crystal & symmetry & method & result \\
\hline
ZrRh & Pnma & r2SCAN & phonon-limited resistivity at 300 K 32 μΩ cm \\
LuSn2 & Cmcm & r2SCAN & rms displacement at 298 K (Lu, a) 0.084 Å; rms displacement at 298 K (Lu, b) 0.088 Å; rms displacement at 298 K (Lu, c) 0.089 Å; rms displacement at 298 K (Sn, a) 0.091 Å; rms displacement at 298 K (Sn, b) 0.106 Å; rms displacement at 298 K (Sn, c) 0.088 Å \\